First-principles data

Task: estimate the HSE06 result for a Zr atom (bonded to 6 O at 2.07 to 2.29 Å; 2.1 Å from the defect's centre; 4.8 Å into the amorphous ZrO2 from the other interface) at an O vacancy (charge 0; 5.5 Å into the amorphous ZrO2 from the interface) in a stack of amorphous ZrO2 on amorphous Al2O3 (remark: one small model of the interface).
Answer: IAO atomic charge of zirconium in the electronic ground state 1.29 e